First-principles data

crystal; symmetry; theory; remark; ΔE_f [eV per atom]
SrAuSn; P4/nmm; PBEsol; -; -0.6
TaPt; Cmcm, No. 63; rMS-RPBEl; -; -0.6
Pb₇ZnTe₈; Pmmm, No. 47; r2SCAN; -; -0.4
LiBeZrAu; F4̄3m, No. 216; PBEsol; -; -0.3
Ca2Zn3O5; R3m; rVV10; doubtful: it includes the strain energy of another functional's geometry; -2.1
Ta8In; I4/mmm; HSE06; -; 0.0
MoCu₂; P6/mmm, No. 191; HSE06; -; 0.4
WNi₃Pt; Cm, No. 8; r2SCAN; -; -0.1